First-principles data

CuPtO2 (Pmna), temperature: 300
functional: r2SCAN+U
remark: without scattering by spins
largest eigenvalue of κ$_{lat}$ (r2SCAN+U, phonon BTE, T = 300 K): 56.63 W/(m·K)
orientation-averaged κ$_{ph}$ at 300 K with all elements monoisotopic (Boltzmann transport, r2SCAN with a Hubbard U correction): 52.48 W/(m·K)
lattice thermal conductivity along the a axis at 300 K from the Boltzmann transport equation with r2SCAN+U: 56.63 W/(m·K)
κ$_{lat}$,b (300 K, BTE, r²SCAN+U): 41.65 W/(m·K)
κ$_L$ along c at 300 K (r2SCAN+U, phonon BTE): 55.71 W/(m·K)

V$_3$Ni$_2$AgCa$_2$O$_{12}$ (No. 142), temperature: 300
functional: r2SCAN+U
remark: without scattering by spins
largest eigenvalue of κ$_{lat}$ (r2SCAN+U, phonon BTE, T = 300 K): 2.46 W/(m·K)
orientation-averaged κ$_{ph}$ at 300 K with all elements monoisotopic (Boltzmann transport, r2SCAN with a Hubbard U correction): 2.40 W/(m·K)
lattice thermal conductivity along the a axis at 300 K from the Boltzmann transport equation with r2SCAN+U: 2.46 W/(m·K)
κ$_{lat}$,b (300 K, BTE, r²SCAN+U): 2.46 W/(m·K)
κ$_L$ along c at 300 K (r2SCAN+U, phonon BTE): 2.26 W/(m·K)

Rh$_3$Fe$_2$NaO$_8$ (No. 212), temperature: 300, grain: 50
functional: r2SCAN+U
remark: without scattering by spins
largest eigenvalue of κ$_{lat}$ (r2SCAN+U, phonon BTE, T = 300 K): 29.54 W/(m·K)
orientation-averaged κ$_{ph}$ at 300 K with all elements monoisotopic (Boltzmann transport, r2SCAN with a Hubbard U correction): 29.59 W/(m·K)
lattice thermal conductivity along the a axis at 300 K from the Boltzmann transport equation with r2SCAN+U: 29.54 W/(m·K)
κ$_{lat}$,b (300 K, BTE, r²SCAN+U): 29.54 W/(m·K)
κ$_L$ along c at 300 K (r2SCAN+U, phonon BTE): 29.54 W/(m·K)

BeCu$_2$O$_4$ (No. 141), temperature: 300
functional: r2SCAN+U
largest eigenvalue of κ$_{lat}$ (r2SCAN+U, phonon BTE, T = 300 K): 52.87 W/(m·K)
orientation-averaged κ$_{ph}$ at 300 K with all elements monoisotopic (Boltzmann transport, r2SCAN with a Hubbard U correction): 39.73 W/(m·K)
Γ$_{4ph}$/Γ$_{total}$ of heat-carrying phonons at 300 K (r2SCAN+U, BTE): 5.0 %
mean free path at which the normalized cumulative κ$_{ph}$ reaches 0.5 at 300 K in r²SCAN+U BTE calculations: 78.1 nm
lattice thermal conductivity along the a axis at 300 K from the Boltzmann transport equation with r2SCAN+U: 52.87 W/(m·K)
κ$_{lat}$,b (300 K, BTE, r²SCAN+U): 52.87 W/(m·K)

WNiPb$_2$O$_6$ (No. 62), temperature: 300
functional: r2SCAN+U
remark: without scattering by spins
largest eigenvalue of κ$_{lat}$ (r2SCAN+U, phonon BTE, T = 300 K): 1.49 W/(m·K)
orientation-averaged κ$_{ph}$ at 300 K with all elements monoisotopic (Boltzmann transport, r2SCAN with a Hubbard U correction): 1.21 W/(m·K)
lattice thermal conductivity along the a axis at 300 K from the Boltzmann transport equation with r2SCAN+U: 0.90 W/(m·K)
κ$_{lat}$,b (300 K, BTE, r²SCAN+U): 1.49 W/(m·K)
κ$_L$ along c at 300 K (r2SCAN+U, phonon BTE): 1.21 W/(m·K)

Tl$_2$Ni$_2$S$_3$O$_{12}$ langbeinite, temperature: 300
functional: r2SCAN+U
remark: without scattering by spins
largest eigenvalue of κ$_{lat}$ (r2SCAN+U, phonon BTE, T = 300 K): 0.85 W/(m·K)
orientation-averaged κ$_{ph}$ at 300 K with all elements monoisotopic (Boltzmann transport, r2SCAN with a Hubbard U correction): 0.85 W/(m·K)
lattice thermal conductivity along the a axis at 300 K from the Boltzmann transport equation with r2SCAN+U: 0.85 W/(m·K)
κ$_{lat}$,b (300 K, BTE, r²SCAN+U): 0.85 W/(m·K)
κ$_L$ along c at 300 K (r2SCAN+U, phonon BTE): 0.85 W/(m·K)

V$_3$Hf$_2$CsO$_{12}$ (No. 167), temperature: 300
functional: r2SCAN+U
largest eigenvalue of κ$_{lat}$ (r2SCAN+U, phonon BTE, T = 300 K): 1.02 W/(m·K)
orientation-averaged κ$_{ph}$ at 300 K with all elements monoisotopic (Boltzmann transport, r2SCAN with a Hubbard U correction): 0.98 W/(m·K)
Γ$_{4ph}$/Γ$_{total}$ of heat-carrying phonons at 300 K (r2SCAN+U, BTE): 35.7 %
mean free path at which the normalized cumulative κ$_{ph}$ reaches 0.5 at 300 K in r²SCAN+U BTE calculations: 2.0 nm
lattice thermal conductivity along the a axis at 300 K from the Boltzmann transport equation with r2SCAN+U: 0.96 W/(m·K)
κ$_{lat}$,b (300 K, BTE, r²SCAN+U): 0.96 W/(m·K)

BaCu2O4 (C2/m), temperature: 300
functional: r2SCAN+U
largest eigenvalue of κ$_{lat}$ (r2SCAN+U, phonon BTE, T = 300 K): 24.71 W/(m·K)
orientation-averaged κ$_{ph}$ at 300 K with all elements monoisotopic (Boltzmann transport, r2SCAN with a Hubbard U correction): 10.26 W/(m·K)
Γ$_{4ph}$/Γ$_{total}$ of heat-carrying phonons at 300 K (r2SCAN+U, BTE): 10.7 %
mean free path at which the normalized cumulative κ$_{ph}$ reaches 0.5 at 300 K in r²SCAN+U BTE calculations: 19.2 nm
lattice thermal conductivity along the a axis at 300 K from the Boltzmann transport equation with r2SCAN+U: 2.08 W/(m·K)
κ$_{lat}$,b (300 K, BTE, r²SCAN+U): 24.71 W/(m·K)

BiMn2O5 (Pbam), temperature: 300
functional: r2SCAN+U
remark: without scattering by spins
largest eigenvalue of κ$_{lat}$ (r2SCAN+U, phonon BTE, T = 300 K): 5.79 W/(m·K)
orientation-averaged κ$_{ph}$ at 300 K with all elements monoisotopic (Boltzmann transport, r2SCAN with a Hubbard U correction): 5.28 W/(m·K)
lattice thermal conductivity along the a axis at 300 K from the Boltzmann transport equation with r2SCAN+U: 4.43 W/(m·K)
κ$_{lat}$,b (300 K, BTE, r²SCAN+U): 5.52 W/(m·K)
κ$_L$ along c at 300 K (r2SCAN+U, phonon BTE): 5.79 W/(m·K)

WBa$_3$O$_6$ (No. 15), temperature: 300
functional: r2SCAN+U
largest eigenvalue of κ$_{lat}$ (r2SCAN+U, phonon BTE, T = 300 K): 0.85 W/(m·K)
orientation-averaged κ$_{ph}$ at 300 K with all elements monoisotopic (Boltzmann transport, r2SCAN with a Hubbard U correction): 0.77 W/(m·K)
Γ$_{4ph}$/Γ$_{total}$ of heat-carrying phonons at 300 K (r2SCAN+U, BTE): 16.6 %
mean free path at which the normalized cumulative κ$_{ph}$ reaches 0.5 at 300 K in r²SCAN+U BTE calculations: 1.9 nm
lattice thermal conductivity along the a axis at 300 K from the Boltzmann transport equation with r2SCAN+U: 0.85 W/(m·K)
κ$_{lat}$,b (300 K, BTE, r²SCAN+U): 0.74 W/(m·K)

Ni$_3$Mg$_2$O$_8$ (No. 166), temperature: 300
functional: r2SCAN+U
largest eigenvalue of κ$_{lat}$ (r2SCAN+U, phonon BTE, T = 300 K): 44.27 W/(m·K)
orientation-averaged κ$_{ph}$ at 300 K with all elements monoisotopic (Boltzmann transport, r2SCAN with a Hubbard U correction): 34.88 W/(m·K)
Γ$_{4ph}$/Γ$_{total}$ of heat-carrying phonons at 300 K (r2SCAN+U, BTE): 3.1 %
mean free path at which the normalized cumulative κ$_{ph}$ reaches 0.5 at 300 K in r²SCAN+U BTE calculations: 84.4 nm
lattice thermal conductivity along the a axis at 300 K from the Boltzmann transport equation with r2SCAN+U: 44.27 W/(m·K)
κ$_{lat}$,b (300 K, BTE, r²SCAN+U): 44.27 W/(m·K)

Cu$_4$AgNa$_3$O$_8$ (No. 12), temperature: 300
functional: r2SCAN+U
largest eigenvalue of κ$_{lat}$ (r2SCAN+U, phonon BTE, T = 300 K): 23.95 W/(m·K)
orientation-averaged κ$_{ph}$ at 300 K with all elements monoisotopic (Boltzmann transport, r2SCAN with a Hubbard U correction): 9.72 W/(m·K)
Γ$_{4ph}$/Γ$_{total}$ of heat-carrying phonons at 300 K (r2SCAN+U, BTE): 13.4 %
mean free path at which the normalized cumulative κ$_{ph}$ reaches 0.5 at 300 K in r²SCAN+U BTE calculations: 12.3 nm
lattice thermal conductivity along the a axis at 300 K from the Boltzmann transport equation with r2SCAN+U: 2.58 W/(m·K)
κ$_{lat}$,b (300 K, BTE, r²SCAN+U): 23.95 W/(m·K)

CsNi2CoO6 (P-31m), temperature: 300
functional: r2SCAN+U
largest eigenvalue of κ$_{lat}$ (r2SCAN+U, phonon BTE, T = 300 K): 68.31 W/(m·K)
orientation-averaged κ$_{ph}$ at 300 K with all elements monoisotopic (Boltzmann transport, r2SCAN with a Hubbard U correction): 51.66 W/(m·K)
Γ$_{4ph}$/Γ$_{total}$ of heat-carrying phonons at 300 K (r2SCAN+U, BTE): 7.9 %
mean free path at which the normalized cumulative κ$_{ph}$ reaches 0.5 at 300 K in r²SCAN+U BTE calculations: 61.2 nm
lattice thermal conductivity along the a axis at 300 K from the Boltzmann transport equation with r2SCAN+U: 68.31 W/(m·K)
κ$_{lat}$,b (300 K, BTE, r²SCAN+U): 68.31 W/(m·K)

Cu$_3$AgO$_2$ (No. 166), temperature: 300
functional: r2SCAN+U
largest eigenvalue of κ$_{lat}$ (r2SCAN+U, phonon BTE, T = 300 K): 3.20 W/(m·K)
orientation-averaged κ$_{ph}$ at 300 K with all elements monoisotopic (Boltzmann transport, r2SCAN with a Hubbard U correction): 2.48 W/(m·K)
Γ$_{4ph}$/Γ$_{total}$ of heat-carrying phonons at 300 K (r2SCAN+U, BTE): 21.4 %
mean free path at which the normalized cumulative κ$_{ph}$ reaches 0.5 at 300 K in r²SCAN+U BTE calculations: 5.2 nm
lattice thermal conductivity along the a axis at 300 K from the Boltzmann transport equation with r2SCAN+U: 2.10 W/(m·K)
κ$_{lat}$,b (300 K, BTE, r²SCAN+U): 2.10 W/(m·K)

rhombohedral F6FeGa (R-3, No. 148), temperature: 300
functional: r2SCAN+U
remark: without scattering by spins
largest eigenvalue of κ$_{lat}$ (r2SCAN+U, phonon BTE, T = 300 K): 11.31 W/(m·K)
orientation-averaged κ$_{ph}$ at 300 K with all elements monoisotopic (Boltzmann transport, r2SCAN with a Hubbard U correction): 8.89 W/(m·K)
lattice thermal conductivity along the a axis at 300 K from the Boltzmann transport equation with r2SCAN+U: 7.66 W/(m·K)
κ$_{lat}$,b (300 K, BTE, r²SCAN+U): 7.66 W/(m·K)
κ$_L$ along c at 300 K (r2SCAN+U, phonon BTE): 11.31 W/(m·K)

MgNi3O4 (Pm-3m), temperature: 300, grain: 20
functional: r2SCAN+U
remark: without scattering by spins
largest eigenvalue of κ$_{lat}$ (r2SCAN+U, phonon BTE, T = 300 K): 45.97 W/(m·K)
orientation-averaged κ$_{ph}$ at 300 K with all elements monoisotopic (Boltzmann transport, r2SCAN with a Hubbard U correction): 47.41 W/(m·K)
lattice thermal conductivity along the a axis at 300 K from the Boltzmann transport equation with r2SCAN+U: 45.97 W/(m·K)
κ$_{lat}$,b (300 K, BTE, r²SCAN+U): 45.97 W/(m·K)
κ$_L$ along c at 300 K (r2SCAN+U, phonon BTE): 45.97 W/(m·K)

WCu$_4$O$_5$ (No. 82), temperature: 300
functional: r2SCAN+U
largest eigenvalue of κ$_{lat}$ (r2SCAN+U, phonon BTE, T = 300 K): 1.78 W/(m·K)
orientation-averaged κ$_{ph}$ at 300 K with all elements monoisotopic (Boltzmann transport, r2SCAN with a Hubbard U correction): 1.32 W/(m·K)
Γ$_{4ph}$/Γ$_{total}$ of heat-carrying phonons at 300 K (r2SCAN+U, BTE): 30.6 %
mean free path at which the normalized cumulative κ$_{ph}$ reaches 0.5 at 300 K in r²SCAN+U BTE calculations: 9.5 nm
lattice thermal conductivity along the a axis at 300 K from the Boltzmann transport equation with r2SCAN+U: 1.09 W/(m·K)
κ$_{lat}$,b (300 K, BTE, r²SCAN+U): 1.09 W/(m·K)

NiMg$_3$O$_4$ (No. 221), temperature: 300, grain: 20
functional: r2SCAN+U
remark: without scattering by spins
largest eigenvalue of κ$_{lat}$ (r2SCAN+U, phonon BTE, T = 300 K): 39.09 W/(m·K)
orientation-averaged κ$_{ph}$ at 300 K with all elements monoisotopic (Boltzmann transport, r2SCAN with a Hubbard U correction): 41.27 W/(m·K)
lattice thermal conductivity along the a axis at 300 K from the Boltzmann transport equation with r2SCAN+U: 39.09 W/(m·K)
κ$_{lat}$,b (300 K, BTE, r²SCAN+U): 39.09 W/(m·K)
κ$_L$ along c at 300 K (r2SCAN+U, phonon BTE): 39.09 W/(m·K)

YNi4In3O14 (R-3m), temperature: 300
functional: r2SCAN+U
largest eigenvalue of κ$_{lat}$ (r2SCAN+U, phonon BTE, T = 300 K): 5.12 W/(m·K)
orientation-averaged κ$_{ph}$ at 300 K with all elements monoisotopic (Boltzmann transport, r2SCAN with a Hubbard U correction): 4.84 W/(m·K)
Γ$_{4ph}$/Γ$_{total}$ of heat-carrying phonons at 300 K (r2SCAN+U, BTE): 13.3 %
mean free path at which the normalized cumulative κ$_{ph}$ reaches 0.5 at 300 K in r²SCAN+U BTE calculations: 20.9 nm
lattice thermal conductivity along the a axis at 300 K from the Boltzmann transport equation with r2SCAN+U: 4.66 W/(m·K)
κ$_{lat}$,b (300 K, BTE, r²SCAN+U): 4.66 W/(m·K)

CuTaO3 (R-3c), temperature: 300
functional: r2SCAN+U
largest eigenvalue of κ$_{lat}$ (r2SCAN+U, phonon BTE, T = 300 K): 6.07 W/(m·K)
orientation-averaged κ$_{ph}$ at 300 K with all elements monoisotopic (Boltzmann transport, r2SCAN with a Hubbard U correction): 5.44 W/(m·K)
Γ$_{4ph}$/Γ$_{total}$ of heat-carrying phonons at 300 K (r2SCAN+U, BTE): 18.2 %
mean free path at which the normalized cumulative κ$_{ph}$ reaches 0.5 at 300 K in r²SCAN+U BTE calculations: 8.7 nm
lattice thermal conductivity along the a axis at 300 K from the Boltzmann transport equation with r2SCAN+U: 5.10 W/(m·K)
κ$_{lat}$,b (300 K, BTE, r²SCAN+U): 5.10 W/(m·K)

Zn$_4$CuO$_5$ (No. 82), temperature: 300
functional: r2SCAN+U
remark: without scattering by spins
largest eigenvalue of κ$_{lat}$ (r2SCAN+U, phonon BTE, T = 300 K): 5.79 W/(m·K)
orientation-averaged κ$_{ph}$ at 300 K with all elements monoisotopic (Boltzmann transport, r2SCAN with a Hubbard U correction): 5.61 W/(m·K)
lattice thermal conductivity along the a axis at 300 K from the Boltzmann transport equation with r2SCAN+U: 5.38 W/(m·K)
κ$_{lat}$,b (300 K, BTE, r²SCAN+U): 5.38 W/(m·K)
κ$_L$ along c at 300 K (r2SCAN+U, phonon BTE): 5.79 W/(m·K)

Fe$_2$HgO$_4$ (No. 227), temperature: 300, grain: 50
functional: r2SCAN+U
remark: without scattering by spins
largest eigenvalue of κ$_{lat}$ (r2SCAN+U, phonon BTE, T = 300 K): 3.64 W/(m·K)
orientation-averaged κ$_{ph}$ at 300 K with all elements monoisotopic (Boltzmann transport, r2SCAN with a Hubbard U correction): 3.65 W/(m·K)
lattice thermal conductivity along the a axis at 300 K from the Boltzmann transport equation with r2SCAN+U: 3.64 W/(m·K)
κ$_{lat}$,b (300 K, BTE, r²SCAN+U): 3.64 W/(m·K)
κ$_L$ along c at 300 K (r2SCAN+U, phonon BTE): 3.64 W/(m·K)

NiSiB$_2$O$_6$ (No. 148), temperature: 300
functional: r2SCAN+U
remark: without scattering by spins
largest eigenvalue of κ$_{lat}$ (r2SCAN+U, phonon BTE, T = 300 K): 25.03 W/(m·K)
orientation-averaged κ$_{ph}$ at 300 K with all elements monoisotopic (Boltzmann transport, r2SCAN with a Hubbard U correction): 23.47 W/(m·K)
lattice thermal conductivity along the a axis at 300 K from the Boltzmann transport equation with r2SCAN+U: 25.03 W/(m·K)
κ$_{lat}$,b (300 K, BTE, r²SCAN+U): 25.03 W/(m·K)
κ$_L$ along c at 300 K (r2SCAN+U, phonon BTE): 18.58 W/(m·K)

beta′-MoO3 (P21/c), temperature: 300
functional: r2SCAN+U
largest eigenvalue of κ$_{lat}$ (r2SCAN+U, phonon BTE, T = 300 K): 7.78 W/(m·K)
orientation-averaged κ$_{ph}$ at 300 K with all elements monoisotopic (Boltzmann transport, r2SCAN with a Hubbard U correction): 4.75 W/(m·K)
Γ$_{4ph}$/Γ$_{total}$ of heat-carrying phonons at 300 K (r2SCAN+U, BTE): 9.4 %
mean free path at which the normalized cumulative κ$_{ph}$ reaches 0.5 at 300 K in r²SCAN+U BTE calculations: 9.5 nm
lattice thermal conductivity along the a axis at 300 K from the Boltzmann transport equation with r2SCAN+U: 7.78 W/(m·K)
κ$_{lat}$,b (300 K, BTE, r²SCAN+U): 3.30 W/(m·K)

calcite-type FeBO$_3$, temperature: 300
functional: r2SCAN+U
remark: without scattering by spins
largest eigenvalue of κ$_{lat}$ (r2SCAN+U, phonon BTE, T = 300 K): 17.58 W/(m·K)
orientation-averaged κ$_{ph}$ at 300 K with all elements monoisotopic (Boltzmann transport, r2SCAN with a Hubbard U correction): 17.28 W/(m·K)
lattice thermal conductivity along the a axis at 300 K from the Boltzmann transport equation with r2SCAN+U: 17.58 W/(m·K)
κ$_{lat}$,b (300 K, BTE, r²SCAN+U): 17.58 W/(m·K)
κ$_L$ along c at 300 K (r2SCAN+U, phonon BTE): 15.95 W/(m·K)

FeAlB$_2$O$_6$ (No. 148), temperature: 300
functional: r2SCAN+U
remark: without scattering by spins
largest eigenvalue of κ$_{lat}$ (r2SCAN+U, phonon BTE, T = 300 K): 22.09 W/(m·K)
orientation-averaged κ$_{ph}$ at 300 K with all elements monoisotopic (Boltzmann transport, r2SCAN with a Hubbard U correction): 21.32 W/(m·K)
lattice thermal conductivity along the a axis at 300 K from the Boltzmann transport equation with r2SCAN+U: 22.09 W/(m·K)
κ$_{lat}$,b (300 K, BTE, r²SCAN+U): 22.09 W/(m·K)
κ$_L$ along c at 300 K (r2SCAN+U, phonon BTE): 18.96 W/(m·K)

NiMgO$_2$ (No. 123), temperature: 300
functional: r2SCAN+U
remark: without scattering by spins
largest eigenvalue of κ$_{lat}$ (r2SCAN+U, phonon BTE, T = 300 K): 46.89 W/(m·K)
orientation-averaged κ$_{ph}$ at 300 K with all elements monoisotopic (Boltzmann transport, r2SCAN with a Hubbard U correction): 48.21 W/(m·K)
lattice thermal conductivity along the a axis at 300 K from the Boltzmann transport equation with r2SCAN+U: 46.89 W/(m·K)
κ$_{lat}$,b (300 K, BTE, r²SCAN+U): 46.89 W/(m·K)
κ$_L$ along c at 300 K (r2SCAN+U, phonon BTE): 42.98 W/(m·K)

ScCr(BO3)2 (R-3), temperature: 300
functional: r2SCAN+U
remark: without scattering by spins
largest eigenvalue of κ$_{lat}$ (r2SCAN+U, phonon BTE, T = 300 K): 26.54 W/(m·K)
orientation-averaged κ$_{ph}$ at 300 K with all elements monoisotopic (Boltzmann transport, r2SCAN with a Hubbard U correction): 24.98 W/(m·K)
lattice thermal conductivity along the a axis at 300 K from the Boltzmann transport equation with r2SCAN+U: 26.54 W/(m·K)
κ$_{lat}$,b (300 K, BTE, r²SCAN+U): 26.54 W/(m·K)
κ$_L$ along c at 300 K (r2SCAN+U, phonon BTE): 21.05 W/(m·K)

LiNiCrP$_2$O$_8$ (No. 8), temperature: 300
functional: r2SCAN+U
remark: without scattering by spins
largest eigenvalue of κ$_{lat}$ (r2SCAN+U, phonon BTE, T = 300 K): 11.11 W/(m·K)
orientation-averaged κ$_{ph}$ at 300 K with all elements monoisotopic (Boltzmann transport, r2SCAN with a Hubbard U correction): 9.72 W/(m·K)
lattice thermal conductivity along the a axis at 300 K from the Boltzmann transport equation with r2SCAN+U: 10.71 W/(m·K)
κ$_{lat}$,b (300 K, BTE, r²SCAN+U): 10.78 W/(m·K)
κ$_L$ along c at 300 K (r2SCAN+U, phonon BTE): 7.37 W/(m·K)

NiN$_2$O$_6$ (No. 205), temperature: 300
functional: r2SCAN+U
remark: without scattering by spins
largest eigenvalue of κ$_{lat}$ (r2SCAN+U, phonon BTE, T = 300 K): 2.08 W/(m·K)
orientation-averaged κ$_{ph}$ at 300 K with all elements monoisotopic (Boltzmann transport, r2SCAN with a Hubbard U correction): 2.08 W/(m·K)
lattice thermal conductivity along the a axis at 300 K from the Boltzmann transport equation with r2SCAN+U: 2.08 W/(m·K)
κ$_{lat}$,b (300 K, BTE, r²SCAN+U): 2.08 W/(m·K)
κ$_L$ along c at 300 K (r2SCAN+U, phonon BTE): 2.08 W/(m·K)

V$_3$KSi$_2$O$_9$ (No. 194), temperature: 300
functional: r2SCAN+U
remark: without scattering by spins
largest eigenvalue of κ$_{lat}$ (r2SCAN+U, phonon BTE, T = 300 K): 9.65 W/(m·K)
orientation-averaged κ$_{ph}$ at 300 K with all elements monoisotopic (Boltzmann transport, r2SCAN with a Hubbard U correction): 9.10 W/(m·K)
lattice thermal conductivity along the a axis at 300 K from the Boltzmann transport equation with r2SCAN+U: 9.65 W/(m·K)
κ$_{lat}$,b (300 K, BTE, r²SCAN+U): 9.65 W/(m·K)
κ$_L$ along c at 300 K (r2SCAN+U, phonon BTE): 7.55 W/(m·K)

2H-AlCuO$_2$, temperature: 300
functional: r2SCAN+U
largest eigenvalue of κ$_{lat}$ (r2SCAN+U, phonon BTE, T = 300 K): 77.17 W/(m·K)
orientation-averaged κ$_{ph}$ at 300 K with all elements monoisotopic (Boltzmann transport, r2SCAN with a Hubbard U correction): 63.40 W/(m·K)
Γ$_{4ph}$/Γ$_{total}$ of heat-carrying phonons at 300 K (r2SCAN+U, BTE): 7.8 %
mean free path at which the normalized cumulative κ$_{ph}$ reaches 0.5 at 300 K in r²SCAN+U BTE calculations: 70.9 nm
lattice thermal conductivity along the a axis at 300 K from the Boltzmann transport equation with r2SCAN+U: 54.90 W/(m·K)
κ$_{lat}$,b (300 K, BTE, r²SCAN+U): 54.90 W/(m·K)
experiment: AlCuO2 (delafossite, R-3m): thermal conductivity = 3.5 W/(m K) (298 K)